Simulation summary

According to PBE spin-spin tensor, VV (q = 0) in 3C-SiC with one back Ge and strain components (−2%, +2%, −2%) has a D of 1478 MHz and a rhombic zero-field splitting parameter E of 90.9 MHz.